r²SCAN gives KGdW2O8 [C2/c] a mean Bader charge (K) of 0.89 e, a mean Bader charge (Gd) of 2.26 e, a mean Bader charge (W) of 3.08 e and a mean Bader charge (O) of -1.16 e.

r²SCAN gives monoclinic Hf2Pd6Au [C2/m] a mean Bader charge (Hf) of 1.85 e, a mean Bader charge (Pd) of -0.50 e and a mean Bader charge (Au) of -0.69 e.